First-principles data

Compound  Space group  System  Functional  ¹⁴N A-tensor eigenvalue of smallest magnitude [MHz]  Principal component of A(¹⁴N) with the second-largest magnitude [MHz]  A(¹⁴N) principal value (largest in magnitude) [MHz]  Core spin-polarisation contribution to the ¹⁴N Fermi contact term [MHz]
wurtzite AlN  #186  Zr_{Al}-N_{i} complex, charge +1, spin 1/2, about C1 symmetry, nucleus: N with 4 Al at 1.86 to 1.90 Å, 3.73 Å from the atom with the most spin  HSE06  4.00  4.03  8.34  -1.26